At the r2SCAN level, the (10-10) face of BiInO<sub>2</sub> [P6<sub>3</sub>/mmc, No. 194] shows a meta-GGA (r2SCAN) adsorption energy for *Cl of -1.10 eV.
At the r2SCAN level, the (114) face of Mg<sub>3</sub>Au<sub>2</sub>Ga<sub>3</sub> [Cmcm, No. 63] shows a meta-GGA (r2SCAN) adsorption energy for *Cl of -1.72 eV.
According to r2SCAN, the (001) face of ScNi<sub>2</sub>As<sub>2</sub> [P4/nmm, No. 129] (slab: large) has a meta-GGA (r2SCAN) adsorption energy for *Cl of -1.30 eV.
At the r2SCAN level, the (0001) face of Co<sub>3</sub>Ga<sub>4</sub> [R-3m, No. 166] shows a meta-GGA (r2SCAN) adsorption energy for *Cl of -1.281 eV.
According to r2SCAN, the (112) face of ZrAl<sub>2</sub>Si [I4/mmm, No. 139] has a meta-GGA (r2SCAN) adsorption energy for *Cl of -1.599 eV.
According to r2SCAN, the (021) face of ZrGe<sub>2</sub> [Cmcm, No. 63] (slab: large) has a meta-GGA (r2SCAN) adsorption energy for *Cl of -1.50 eV.
According to r2SCAN, Mg<sub>5</sub>Cd<sub>2</sub>In<sub>5</sub> [C2/m, No. 12] (slab: large) (remark: −2.19 eV on another face) has a meta-GGA (r2SCAN) adsorption energy for *Cl of -1.84 eV.
According to r2SCAN, the (111) face of Na<sub>2</sub>PbNiO<sub>4</sub> [P2/m, No. 10] has a meta-GGA (r2SCAN) adsorption energy for *Cl of -0.47 eV.
According to r2SCAN, the (20-21) face of ordered Hf<sub>0.25</sub>Ti<sub>0.75</sub> [P6<sub>3</sub>/mmc, No. 194] has a meta-GGA (r2SCAN) adsorption energy for *Cl of -3.083 eV.
At the r2SCAN level, the (001) face of Mn<sub>11</sub>Pb<sub>8</sub> [Pnma, No. 62] shows a meta-GGA (r2SCAN) adsorption energy for *Cl of -1.90 eV.
At the r2SCAN level, the (11-20) surface of Li2CuAs [P63/mmc] (slab: large) shows a meta-GGA (r2SCAN) adsorption energy for *Cl of -2.04 eV.
At the r2SCAN level, the (001) surface of Ti5Nb3 [Pmm2] shows a meta-GGA (r2SCAN) adsorption energy for *Cl of -2.967 eV.